DFT results

monoclinic (P21/c) HfO2 with Y on 12.5% of the cation sites, Ce on 6.25% of the cation sites and compensating vacancies on 3.12% of the O sites, stress-free, one quasi-random Hf26Y4Ce2O62 cell by DFT (PBEsol) → average low-frequency dielectric constant at constant strain 18.8, lowest principal static dielectric constant at constant strain 16.9, intermediate principal static κ at fixed strain 18.8, largest eigenvalue of the static dielectric tensor at fixed strain 20.8
ZrO₂, tetragonal, S.G. P42/nmc, 6.25% of cation sites occupied by Ge, film constrained in plane to the (001) net of the polar phase, biaxially strained by +2%, own lowest-energy orientation, alloy modeled by one Zr₃₀Ge₂O₆₄ SQS by DFT (PBEsol) (remark: the same calculation in r2SCAN+rVV10 missed its lab check; the tetragonal cell is distorted, and is tetragonal only on average) → average low-frequency dielectric constant at constant strain 23.1, clamped out-of-plane static dielectric constant with the c axis lying in the film plane 26.4, lowest principal static dielectric constant at constant strain 18.4, intermediate principal static κ at fixed strain 24.5, largest eigenvalue of the static dielectric tensor at fixed strain 26.4
tetragonal (P42/nmc) ZrO2 with Ce on 6.25% of the cation sites, clamped to the polar phase's (111) plane at 0% biaxial strain, in its own lowest orientation, one quasi-random Zr30Ce2O64 cell by r²SCAN+rVV10 (remark: this method missed its lab check) → average low-frequency dielectric constant at constant strain 48.0, static permittivity normal to the film at fixed strain, with its fourfold axis at about 55° to the film's normal 48.3, lowest principal static dielectric constant at constant strain 19.4, intermediate principal static κ at fixed strain 60.4, largest eigenvalue of the static dielectric tensor at fixed strain 64.1
Sn-doped monoclinic ZrO₂ (P21/c) with 3.12% of cation sites doped and uncompensated O vacancies on 3.12% of O sites, zero stress, one Zr₃₁SnO₆₂ special quasirandom structure (SQS) by r2SCAN meta-GGA (remark: not checked against measurements) → average low-frequency dielectric constant at constant strain 20.4, ε_∞ (mean) 5.10, lowest principal static dielectric constant at constant strain 17.1, intermediate principal static κ at fixed strain 21.5, largest eigenvalue of the static dielectric tensor at fixed strain 22.6
Gd,Si-codoped polar orthorhombic (Pca2_1) ZrO₂ with Gd on 6.25% and Si on 3.12% of the cation sites and compensating vacancies on 1.56% of the O sites, zero stress, one Zr₂₉Gd₂SiO₆₃ special quasirandom structure (SQS) by HSE06 hybrid DFT → average low-frequency dielectric constant at constant strain 26.4, ε_a at fixed strain (static, long axis) 21.2, static relative permittivity ε_r along the b axis at constant strain 27.5, ε_c at fixed strain (static, polar axis) 30.6
HfO₂ in the tetragonal P42/nmc phase, unstrained by DFT-LDA (remark: the same calculation in r2SCAN+rVV10 missed its lab check; functionals disagree widely) → average low-frequency dielectric constant at constant strain 56.2, lowest principal static dielectric constant at constant strain 18.1, intermediate principal static κ at fixed strain 74.1, largest eigenvalue of the static dielectric tensor at fixed strain 76.4
m-phase Hf₀.₅Zr₀.₅O₂ (P21/c), Al dopant at 6.25% of cation sites, O vacancies at 1.56% (charge-compensating) and 1.56% (uncompensated) of O sites, zero stress, one Hf₁₅Zr₁₅Al₂O₆₂ special quasirandom structure (SQS) by DFT-LDA (remark: not checked against measurements) → average low-frequency dielectric constant at constant strain 18.8, ε_∞ (mean) 5.36, lowest principal static dielectric constant at constant strain 15.5, intermediate principal static κ at fixed strain 19.9, largest eigenvalue of the static dielectric tensor at fixed strain 21.0
P42/nmc tetragonal ZrO₂, Sr on 6.25% of cation sites, compensating O vacancies on 3.12% of O sites, film constrained in plane to the (111) net of the polar phase, biaxially strained by -2%, own lowest-energy orientation, alloy modeled by one Zr₃₀Sr₂O₆₂ SQS by r²SCAN+rVV10 (remark: this method missed its lab check; the tetragonal cell is distorted, and is tetragonal only on average; linear only in small fields; functionals disagree widely) → average low-frequency dielectric constant at constant strain 55.3, static permittivity normal to the film at fixed strain, with its fourfold axis at about 55° to the film's normal 35.6, lowest principal static dielectric constant at constant strain 23.3, intermediate principal static κ at fixed strain 31.2, largest eigenvalue of the static dielectric tensor at fixed strain 111.3
polar orthorhombic (Pca21) ZrO2 with Bi on 12.5% of the cation sites and compensating vacancies on 3.12% of the O sites, stress-free, one quasi-random Zr28Bi4O62 cell by r2SCAN meta-GGA → average low-frequency dielectric constant at constant strain 29.3, ε_a at fixed strain (static, long axis) 24.0, static relative permittivity ε_r along the b axis at constant strain 30.1, ε_c at fixed strain (static, polar axis) 33.8
O-deficient, Ba-doped monoclinic HfO₂ (P21/c), 3.12% of cation sites holding Ba and 1.56% of O sites empty for charge neutrality, film constrained in plane to the (001) net of the polar phase, biaxially strained by +2%, own lowest-energy orientation, alloy modeled by one Hf₃₁BaO₆₃ SQS by r2SCAN meta-GGA (remark: not checked against measurements) → average low-frequency dielectric constant at constant strain 18.0, clamped out-of-plane static permittivity, with the long and twofold axes both in the film plane 20.1, ε_∞ (mean) 4.52, lowest principal static dielectric constant at constant strain 15.3, intermediate principal static κ at fixed strain 18.5, largest eigenvalue of the static dielectric tensor at fixed strain 20.2
tetragonal (P42/nmc) HfO2 with Ti on 18.8% of the cation sites, stress-free, one quasi-random Hf26Ti6O64 cell by HSE06 hybrid DFT (remark: the same calculation in r2SCAN+rVV10 missed its lab check; the tetragonal cell is distorted, and is tetragonal only on average; the cell is held, and may deform if free) → average low-frequency dielectric constant at constant strain 29.7, lowest principal static dielectric constant at constant strain 18.7, intermediate principal static κ at fixed strain 33.9, largest eigenvalue of the static dielectric tensor at fixed strain 36.6
La- and Nb-codoped o-HfO₂ (Pca2₁), La at 3.12% and Nb at 3.12% of the cation sublattice, zero stress, one Hf₃₀LaNbO₆₄ special quasirandom structure (SQS) by r2SCAN meta-GGA → average low-frequency dielectric constant at constant strain 22.9, ε_a at fixed strain (static, long axis) 20.2, static relative permittivity ε_r along the b axis at constant strain 25.1, ε_c at fixed strain (static, polar axis) 23.5